1. MgAl2O4 spinel (space group Fd-3m, #227), Ru incorporated on the Mg sublattice (Ru_Mg): HSE06 nearest-neighbor Ru-O distance (charge state +3) 1.81 angstrom, displacement of Ru from the lattice site in charge state +3 0.01 angstrom, nearest-neighbor Ru-O distance (charge state +2) 1.87 angstrom, displacement of Ru from the lattice site in charge state +2 0.01 angstrom, nearest-neighbor Ru-O distance (charge state +1) 2.00 angstrom, displacement of Ru from the lattice site in charge state +1 0.00 angstrom
2. rhombohedral LaAlO3, Ru incorporated on the La sublattice (Ru_La): HSE06 nearest-neighbor Ru-O distance (charge state +3) 1.62 angstrom, displacement of Ru from the lattice site in charge state +3 0.80 angstrom, nearest-neighbor Ru-O distance (charge state +1) 1.93 angstrom, displacement of Ru from the lattice site in charge state +1 0.96 angstrom, nearest-neighbor Ru-O distance (charge state 0) 1.95 angstrom, displacement of Ru from the lattice site in charge state 0 0.94 angstrom